Calculated properties

| formula | space group | functional | remark | energy of mixing ΔE_mix (reference states: Ta₃WC₄ and Hf₃WC₄, both in space group R3̄m) [meV per atom] |
|---|---|---|---|---|
| Hf₃Ta₃W₂C₈ | #10 | LDA | doubtful: it includes the strain energy of another functional's geometry | -12.34 |